Calculated properties

r2SCAN+rVV10 predicts that a surface Mo atom (bonded to 10 Mo, and to N of the adsorbate; 0.1 Å above the adsorbate-free surface's top heavy atom; one of 2 alike) beside reacted Sn(NMe2)4 (split into C4H12N2Sn (on Mo) and 2 × C2H6N (on Mo)) on pristine Mo(110) (surface coverage 0.89 nm⁻²) (remark: other products may be lower) has a shortest Mo–Mo bond length of 2.66 Å, a largest bond length d(Mo–Mo) of 3.18 Å and an interatomic distance of the Mo-N bond (substrate to adsorbate) of 2.15 Å.